Computed values

Crystal & Case & Theory & Lattice parameter a [Å] & Unit-cell edge length c [Å] & Crystal density [g/cm^3] & ⟨dNN⟩ [Å] & Minimum distance from O to its nearest neighbors [Å] & Longest O bond length in the first coordination shell [Å] & lab value \\
\hline
zircon-type gadolinium vanadate & uniaxial strain ∥ [110]: +1.5% & DFT-PBEsol & 7.202 & 6.294 & 5.540 & 1.815 & 1.712 & 1.712 & unstrained GdVO4 (I41/amd): density = 5.47 g/cm³ (single crystal); unstrained GdVO4 (zircon type, I41/amd): a = 7.211, c = 6.35 Å (X-ray diffraction) \\